[r²SCAN+rVV10 on rescaled r²SCAN geometries] tantalum diboride (TaB2) [No. 191], F_{i}, in equilibrium with F2 at 1 bar, compound phases excluded (remark: not checked against measurements; the real crystal is probably full of vacancies, unlike this ideal one): log₁₀ ceq (dissolved F atoms per host atom, T = 100 °C) = -48.1, log₁₀ ceq (dissolved F atoms per host atom, T = 400 °C) = -28.7, log₁₀ ceq (dissolved F atoms per host atom, T = 800 °C) = -19.6
[PBEsol on rescaled r²SCAN geometries] zirconium diboride (ZrB2) [No. 191], F_{i}, HF/H2 atmosphere at 1 bar per gas, in the absence of compound formation (remark: not checked against measurements): log₁₀ ceq (dissolved F atoms per host atom, T = 100 °C) = -81.7, log₁₀ ceq (dissolved F atoms per host atom, T = 400 °C) = -47.6, log₁₀ ceq (dissolved F atoms per host atom, T = 800 °C) = -31.7
[r²SCAN+rVV10 on rescaled r²SCAN geometries] gold (Au) [No. 225], F–vacancy complex, vacancies in thermal equilibrium, F2 partial pressure of 1 bar, neglecting compound formation (remark: not checked against measurements; it has a very soft mode at the vacancy, so its vibrations are rough; beyond the dilute limit, so only a formal value): log₁₀ ceq (dissolved F atoms per host atom, T = 100 °C) = 12.8, log₁₀ ceq (dissolved F atoms per host atom, T = 400 °C) = 6.1, log₁₀ ceq (dissolved F atoms per host atom, T = 800 °C) = 3.1
[DFT-r2SCAN] vanadium disilicide (VSi2) [No. 180], F_{i}, HF/H2 atmosphere at 1 bar per gas, in the absence of compound formation (remark: not checked against measurements): log₁₀ ceq (dissolved F atoms per host atom, T = 100 °C) = -61.1, log₁₀ ceq (dissolved F atoms per host atom, T = 400 °C) = -36.0, log₁₀ ceq (dissolved F atoms per host atom, T = 800 °C) = -24.3
[PBEsol on rescaled r²SCAN geometries] rhenium (Re) [No. 194], F–vacancy complex, vacancies in thermal equilibrium, F2 partial pressure of 1 bar, neglecting compound formation (remark: not checked against measurements): log₁₀ ceq (dissolved F atoms per host atom, T = 100 °C) = -30.5, log₁₀ ceq (dissolved F atoms per host atom, T = 400 °C) = -18.7, log₁₀ ceq (dissolved F atoms per host atom, T = 800 °C) = -13.2
[r²SCAN+rVV10 on rescaled r²SCAN geometries] hafnium (Hf) [No. 194], F–vacancy complex, vacancies in thermal equilibrium, HF and H2 partial pressures of 1 bar each, neglecting compound formation (remark: not checked against measurements): log₁₀ ceq (dissolved F atoms per host atom, T = 100 °C) = -12.8, log₁₀ ceq (dissolved F atoms per host atom, T = 400 °C) = -8.7, log₁₀ ceq (dissolved F atoms per host atom, T = 800 °C) = -6.7
[PBEsol on rescaled r²SCAN geometries] niobium metal (Nb) [No. 229], F_{i}, in equilibrium with F2 at 1 bar, compound phases excluded (remark: not checked against measurements; beyond the dilute limit, so only a formal value): log₁₀ ceq (dissolved F atoms per host atom, T = 100 °C) = 19.3, log₁₀ ceq (dissolved F atoms per host atom, T = 400 °C) = 9.1, log₁₀ ceq (dissolved F atoms per host atom, T = 800 °C) = 4.4
[DFT-r2SCAN] molybdenum monocarbide (MoC) [No. 187], F_{i}, HF/H2 atmosphere at 1 bar per gas, in the absence of compound formation (remark: not checked against measurements): log₁₀ ceq (dissolved F atoms per host atom, T = 100 °C) = -70.1, log₁₀ ceq (dissolved F atoms per host atom, T = 400 °C) = -40.9, log₁₀ ceq (dissolved F atoms per host atom, T = 800 °C) = -27.3
[PBEsol on rescaled r²SCAN geometries] MoN [Pnma], interstitial F, under 1 bar of F2, if no compound forms (remark: not checked against measurements; the defect's cell may have distorted, which slightly raises its energy): log₁₀ ceq (dissolved F atoms per host atom, T = 100 °C) = -36.6, log₁₀ ceq (dissolved F atoms per host atom, T = 400 °C) = -22.5, log₁₀ ceq (dissolved F atoms per host atom, T = 800 °C) = -16.0
[PBEsol on rescaled r²SCAN geometries] diniobium nitride (Nb2N) [No. 162], F_{i}, in equilibrium with F2 at 1 bar, compound phases excluded (remark: not checked against measurements; beyond the dilute limit, so only a formal value): log₁₀ ceq (dissolved F atoms per host atom, T = 100 °C) = 0.1
[r²SCAN+rVV10 on rescaled r²SCAN geometries] Ta5N6 (tantalum nitride) [No. 193], F_{i}, in equilibrium with F2 at 1 bar, compound phases excluded (remark: not checked against measurements; the real crystal is probably full of vacancies, unlike this ideal one; beyond the dilute limit, so only a formal value): log₁₀ ceq (dissolved F atoms per host atom, T = 100 °C) = 0.7, log₁₀ ceq (dissolved F atoms per host atom, T = 400 °C) = -1.7
[PBEsol on rescaled r²SCAN geometries] niobium(IV) carbide (NbC) [No. 225], F_{i}, F pushes one C aside and takes its lattice position, F2 atmosphere at 1 bar, barring compound formation (remark: not checked against measurements; the defect's cell may have distorted, which slightly raises its energy): log₁₀ ceq (dissolved F atoms per host atom, T = 100 °C) = -24.9, log₁₀ ceq (dissolved F atoms per host atom, T = 400 °C) = -15.1, log₁₀ ceq (dissolved F atoms per host atom, T = 800 °C) = -10.5